Computed values

- intermetallic EuMnAlIn$_2$ in #123: PET-OMat-S (machine-learned potential) lowest optical phonon at the zone centre (negative if imaginary) 52.43 cm⁻¹
- ordered BCl$_{0.5}$Br$_{2.5}$ in #6: PET-MAD-S 1.6+D3(BJ) (machine-learned potential) volume 29.3 Å³ per atom
- D022 NbAl$_3$, (110) biaxial strain, ε = -1%: v2-sregTM density of states within about 0.2 eV of the Fermi level 0.157 states/eV per atom, mean Fermi velocity 2.875 10⁵ m/s
- TaV3Co4Ge4 in Cm: r2SCAN volume 12.9 Å³ per atom
- intermetallic ZrIrCo$_4$ in #216, under uniaxial strain of +1.5% in the [001] direction: HSE06 net moment 1.41 μB per atom
- Ti$_3$NiTe$_6$ (titanium nickel telluride) in #148: PET-OMat-S (machine-learned potential) volume 24.0 Å³ per atom
- Fe$_3$Tl$_2$B$_2$ (iron thallium boride) in #65: r2SCAN (remark: doubtful: it includes the strain energy of another functional's geometry) energy of formation 0.35 eV per atom
- MnFe3N4 in Pc: MACE-MPA-0 (machine-learned potential) energy of formation -0.13 eV per atom